| Compound | Space group | Method | Result |
|---|---|---|---|
| PuPO<sub>4</sub> monazite | - | DFT-r2SCAN | energy separation to the next valence band of the same spin 0.00 eV; separation of the valence-band edges of the two spin channels 2.96 eV |
| RbFeF<sub>4</sub> | Pmmn, No. 59 | r²SCAN+U | energy separation to the next valence band of the same spin 0.00 eV |
| MnSn2S3 | Pnma | r²SCAN+rVV10 | energy separation to the next valence band of the same spin 0.00 eV |
| Rb2Ag2NpS4 | C2/m | r²SCAN+rVV10 | energy separation to the next valence band of the same spin 0.29 eV |
| Na3Rh3PuS8 | R-3m | DFT-r2SCAN | energy separation to the next valence band of the same spin 0.20 eV |
| β-Cu2P2O7 | C2/m | DFT-r2SCAN | energy separation to the next valence band of the same spin 0.15 eV |
| NaAgRuCl<sub>6</sub> | P-31c, No. 163 | DFT-r2SCAN | energy separation to the next valence band of the same spin 0.38 eV |
| WP2O7 | Pa-3 | r²SCAN+U | energy separation to the next valence band of the same spin 0.00 eV |